First-principles data

Compound  Symmetry  Case  Method  Remark  Result
BaAg₂As₂ (barium silver arsenide)  P4/mmm  -  HSE06 hybrid DFT  -  theoretical band-gap energy 0.00 eV
BaCaNb₂B₈ (barium calcium niobium boride)  Immm  -  r2SCAN meta-GGA  -  enthalpy of formation -0.42 eV atom⁻¹
Cs₃Rb₅Se₄ (cesium rubidium selenide)  Pm  -  HISS+SOC  -  volume per atom 41.7 Å³ per atom
ZnAsTe  Pmn21  on the lattice of CoAsTe  r2SCAN meta-GGA  -  near-Fermi-level density of states (DOS, window half-width ≈ 0.2 eV) 0.369 states/eV per atom; Drude plasma energy ħω_p averaged over directions 5.695 eV; ρ × λ (directional average) 12.89 10⁻¹⁶ Ω m²
MgZnSe₂ (magnesium zinc selenide)  R3m  -3.6% biaxial strain in the (0001) plane, other dimensions held  PBEsol+D3(BJ)  -  theoretical band-gap energy 1.75 eV
KNaYScSe4  P2/m  -  r2SCAN+D3(BJ)  -  static dielectric constant κ 15.6
Cs₂KAt₃  P-3m1  -  HSE06 hybrid DFT  -  volume per atom 58.6 Å³ per atom
Be₂SnSiAs₄  I-4  +1.6% biaxial strain in the (110) plane, other dimensions held  HISS  without LO-TO splitting  top zone-centre optical mode 536 cm⁻¹
ZrLiSi (zirconium lithium silicide)  P-6m2  -  HSE06 hybrid DFT  -  bulk modulus K 107 GPa
Ca2LaNbO6  R3  +1% biaxial strain in the (0001) plane  DFT-LDA  -  E(ε) − E(0) 2.158 meV atom⁻¹; ⟨σ_∥⟩ (tension positive) 2.607 GPa
NaGeP  P63mc  -  r2SCANh  -  theoretical band-gap energy 1.28 eV
GeSiS₂Se₂  C2  -  r2SCAN meta-GGA  -  hole effective mass (harmonic mean over directions) 1.205 m_e; Voigt–Reuss–Hill shear modulus 16.89 GPa; isotropic Young's modulus in the Voigt–Reuss–Hill (VRH) scheme 41.23 GPa; Poisson's ratio ν_H in the Hill approximation 0.221; longitudinal wave velocity of the polycrystalline aggregate 3.651 km/s